compound	symmetry	case	theory	remark	result
CdCl2-type CoCl2	R-3m	-	LDA+U	-	magnetization M 1.00 μB/atom
CdCa$_3$O$_4$(110) slab	P4/mmm, #123	slab thickness = 11.9 Å	hybrid DFT (HSE06)	-	electron affinity (EA) 1.65 eV
Ti$_2$CaSrO$_6$	I$\bar{4}$2m, #121	neutral oxygen vacancy (V$_{O}$) (site 2 of 2), 40-atom supercell	DFT-PBEsol	-	average outward breathing displacement of the defect's nearest neighbours 0.105 Å; largest host-atom relaxation distance 0.121 Å
NiCo$_2$Fe$_3$	P4/mmm, #123	neutral cobalt antisite on the nickel site (Co$_{Ni}$), vs. pure elements, 24 atoms/cell	MACE-MPA-0 (machine-learned potential)	-	E$_{form}$ -0.29 eV
HgCd$_3$Te$_4$(010) slab	Cm, #8	slab thickness = 9.2 Å	DFT-PBEsol	-	surface energy γ 0.21 J/m2
SnCdAs$_2$	R$\bar{3}$m, #166	-	WC	-	electronic DOS in a window of about ±0.2 eV centered on the Fermi energy 0.544 states/eV per atom; avg. Fermi velocity v$_F$ 7.920 10⁵ m/s
GaInPSb	P3m1, #156	-	DFT (r2SCAN)	-	electronic DOS in a window of about ±0.2 eV centered on the Fermi energy 0.132 states/eV per atom
AlFe$_6$AsN$_2$(100) slab	I$\bar{4}$2m, #121	slab thickness = 5.2 Å	DFT-PBEsol	-	magnetization M 1.02 μB/atom
ZnCd$_3$Te$_2$S$_2$	Cmm2, #35	-	DFT (LDA)	-	K$_0$ 64 GPa
Ta$_4$SeS	P4mm, #99	-	DFT-PBEsol	-	electronic DOS in a window of about ±0.2 eV centered on the Fermi energy 0.526 states/eV per atom
Al$_4$GaAs$_3$Sb$_2$(11$\bar{2}$0) slab	R3m, #160	slab thickness = 8.3 Å	MACE-MPA-0 (machine-learned potential)	-	surface energy γ 0.51 J/m2
Zr$_2$HfCN$_2$	P3m1, #156	neutral hafnium vacancy (V$_{Hf}$), vs. pure elements, 24 atoms/cell	BLYP	doubtful: it includes the strain energy of another functional's geometry	E$_{form}$ 4.05 eV
PtMnSeS$_3$	-	2D form	DFT (LDA)	-	largest local spin magnetic moment μ$_{spin}$ 2.852 μ_B
TaScO$_4$	I4$_1$md, #109	-	SCAN	-	orientationally averaged effective hole mass (harmonic average) 2.232 m0
ZrHfSi$_2$O$_8$	Pm, #6	neutral oxygen vacancy (V$_{O}$) (site 4 of 8), 24-atom supercell	hybrid DFT (HSE06)	-	calculated gap between the highest occupied and lowest unoccupied levels 2.748 eV
NbWS2Te2	-	sheet	DFT (r2SCAN)	-	electronic DOS in a window of about ±0.4 eV centered on the Fermi energy 0.553 states/eV per atom